Li2Co2(PO4)(P2O7) in P1, element: Li by r2SCAN+U → E_hull after complete Li extraction 94 meV atom⁻¹
LiNi2O4 in Imma, element: Li by r2SCAN+U → E_hull after complete Li extraction 139 meV atom⁻¹